| Formula | Symmetry | Case | Method | Remark | Result |
|---|---|---|---|---|---|
| Li₂TaNbO₆ | R3̄ | - | GGA-PBE | - | bulk modulus K 142 GPa |
| Ag3In | Cmmm | - | WC | doubtful | density of states N(E) averaged over approximately EF ± 0.2 eV 0.315 states/eV per atom; average vF 10.40 10⁵ m/s |
| HfSi₆C₇ | R3m | - | GFN1-xTB (tight binding) | - | computed minimum vertical band gap 1.574 eV |
| Bi₃Se₄ | - | free-standing 2D crystal | rSCAN | - | computed energy gap 0.00 eV |